{"compound": "Li4 Mn3 O8", "space_group": "R-3m, #166", "method": "r2SCAN+U", "compression modulus [GPa]": 118}
{"compound": "Ge1 Si1 Te3", "space_group": "P-31m, #162", "method": "r²SCAN", "compression modulus [GPa]": 22}